Q: What does r2SCAN+rVV10 give for Si(HPO<sub>4</sub>)<sub>2</sub> (P1)?
A: The shear modulus μ is 35 GPa and the elastic modulus (E) is 82 GPa.

Q: What does r2SCAN+rVV10 give for gallium(III) arsenate (P2<sub>1</sub>/c)?
A: The m*<sub>DOS</sub>,e is 0.33 m_e, the hole DOS mass is 3.72 m_e, the minimum CB to CB+1 separation ΔE<sub>min</sub> around the CBM is 2.70 eV, the minimum directional electron effective mass is 0.32 m_e, the effective electron mass m<sub>n</sub>* in the direction of largest mass is 0.37 m_e and the energy of the lowest opposite-spin conduction state above the conduction band minimum is 0.00 eV.